monoclinic NaInSnTeSe6 [#5]
functional: r2SCAN+rVV10
bulk elastic modulus: 25 GPa

cubic MgZr3CN3 [#221]
functional: r²SCAN
bulk elastic modulus: 235 GPa

orthorhombic VWO5 [#62]
functional: r²SCAN
bulk elastic modulus: 95 GPa

hexagonal TiTe [#194]
functional: r²SCAN
bulk elastic modulus: 59 GPa

orthorhombic Y2Os3Si5 [#58]
functional: r²SCAN
bulk elastic modulus: 177 GPa

orthorhombic Tb2MnSe4 [#62]
functional: r²SCAN
bulk elastic modulus: 57 GPa

cubic NaSr7Ge8O24 [#221]
functional: r²SCAN
bulk elastic modulus: 191 GPa

monoclinic NaHf4Nb6Sn4C8 [#10]
functional: r²SCAN
bulk elastic modulus: 101 GPa